DFT results

- Mo₂RhCu (No. 47): PET-MAD-S 1.6 (machine-learned potential) compression modulus 231 GPa
- InGaSSe (No. 156), +1.5% biaxial strain in the (0001) plane, other dimensions held: r2SCAN+D3(BJ) ⟨d_NN⟩ 2.514 angstrom, shortest bond length from Se to its first coordination sphere 2.606 angstrom, maximum first-shell Se–neighbour separation r_max 2.606 angstrom
- SrPb₂Bi (No. 123): PET-OMat-S (machine-learned potential) frequency of the lowest Γ-point optical mode (negative values denote imaginary frequencies) 28.01 1/cm
- CaZn₃SeTe₃ (No. 160), +0.8% biaxial strain in the (0001) plane: MACE-MPA-0 (machine-learned potential) cell volume per atom 32 Å^3/atom
- Ti₆AgTe₂ (No. 189): r2SCAN phonon resistivity ρ_ph perpendicular to c at T = 300 K 385.7 μΩ·cm, c-axis electron-phonon resistivity at 300 K 25.47 μΩ·cm, total EPC strength λ 0.288, electron mean free path (EMFP) at 300 K 4.019 nm
- YPt₂B₂C (yttrium platinum borocarbide) (No. 139): r2SCAN-L cell volume per atom 13 Å^3/atom
- CsCl-type RhMg: LDA (remark: doubtful: the average over energy may be far from the value at the Fermi level itself, and can even change the other way) N(E) within ~0.2 eV of E_F 0.676 states/eV per atom
- CuZrP₂ (No. 129): MS-B86bl formation energy from the elements -0.8 eV atom⁻¹